Compound  Symmetry  System  Method  Remark  Upper limit of the stable charge-state range [e]  Lowest charge state that is stable [e]
MgZnSe2  P-4m2  Ag on Zn's site, an ordered alloy  HSE06 hybrid DFT  a further charge may be stable  0.00  -1